First-principles data

monoclinic hafnium dioxide (P2_1/c), Sc_Hf-W_Hf associate, charge -1, spin 1, about C1 symmetry, nucleus: W with 7 O at 1.99 to 2.21 Å, part of the defect and with the most spin by HSE06 (remark: transition-metal guests' couplings missed their lab check; much of the isotropic part may be the PAW potential's error; the PAW potential made test molecules' isotropic parts too large; the orbital term is left out, and may be large; the isotropic part lacks core polarization; in a test radical the isotropic part was over 25% off the all-electron value) => tungsten-183 isotropic HFCC -178 MHz
ordered Hf0.5Zr0.5O2 (Pc), W_Hf-V_O associate, polar orthorhombic phase, Hf and Zr in alternate (001) planes, charge -1, spin 1/2, on the O site with 1 Hf and 2 Zr at a mean 2.11 Å, about C1 symmetry, nucleus: W with 5 O at 2.02 to 2.28 Å and 1 Zr at 2.81 Å, part of the defect and with the most spin by HSE06 (remark: transition-metal guests' couplings missed their lab check; this charge is never the stable one; the ground state is unsure; much of the isotropic part may be the PAW potential's error; the PAW potential made test molecules' isotropic parts too large; the orbital term is left out, and may be large; the isotropic part lacks core polarization; in a test radical the isotropic part was over 25% off the all-electron value) => tungsten-183 isotropic HFCC -125 MHz